First-principles data

crystal	case	theory	remark	⁶⁷Zn quadrupole coupling constant (C_Q) [MHz]
amorphous InGaZnO4 (a-InGaZnO4)	Zn atom (bonded to 5 O; to 4 O without the defect; 3.41 Å from the defect) at an O vacancy (charge +2; the missing O was bonded to 2 In and 2 Zn; nearest metals Zn at 2.2 Å, In at 2.3 Å, In at 2.4 Å, Zn at 2.5 Å and Zn at 3.4 Å)	HSE06 on r2SCAN geometries	such values missed their lab check; a learned potential made the glass	-25.7